DFT results

We ran vdW-DF-C09 on Ge₂HfTi (Cmmm, #65) (+1.5% [010] uniaxial strain) and found that its N(E) within ~0.2 eV of EF is 0.464 states/eV per atom, its ΔE vs. the undeformed cell is 1.526 meV atom⁻¹ and its σ (uniaxial, tension positive) is 1.649 GPa. When Sr2NbZrO6 (P4/mmm) is calculated with LAK, the N(E) within ~0.2 eV of EF is 0.243 states/eV per atom. We ran DFT-PBEsol on AgIn₂Sn₂ (I4mm, #107) (-1.5% (001) biaxial strain) and found that its N(E) within ~0.2 eV of EF is 0.455 states/eV per atom. We ran PW91+SOC on MgCu2-type W₂Zr (-1.2% (001) biaxial strain) and found that its N(E) within ~0.2 eV of EF is 0.537 states/eV per atom. When CdGe2SiTe5 (P3m1) is calculated with DFT (LDA), the N(E) within ~0.2 eV of EF is 0.605 states/eV per atom. We ran DFT-r2SCAN on BiLiSe₃ (R3̄c, #167) and found that its N(E) within ~0.2 eV of EF is 0.596 states/eV per atom. When A15 Ti3Hg (Pm-3n) is calculated with LDA (VWN) (remark: doubtful: the average over energy may be far from the value at the Fermi level itself, and can even change the other way), the N(E) within ~0.2 eV of EF is 0.917 states/eV per atom. We ran DFT-PBE on La2PbHfO6 (P4/mmm) (remark: doubtful) and found that its N(E) within ~0.2 eV of EF is 0.677 states/eV per atom. We ran r2SCAN+D3(BJ) on AsClCuSc (R3m, #160) (remark: doubtful) and found that its N(E) within ~0.2 eV of EF is 0.470 states/eV per atom. We ran PW91 on CuFe₂Ni₅ (Pmmm, #47) and found that its N(E) within ~0.2 eV of EF is 0.746 states/eV per atom, its spin polarization ratio near the Fermi energy is -53.24 % and its largest local spin magnetic moment μ_spin is 2.921 μ_B. We ran DFT-PBE on TiNbN2 (P4/mmm) and found that its N(E) within ~0.2 eV of EF is 0.466 states/eV per atom. We ran DFT-PBE on PTaC2 (P63mc) and found that its N(E) within ~0.2 eV of EF is 0.697 states/eV per atom.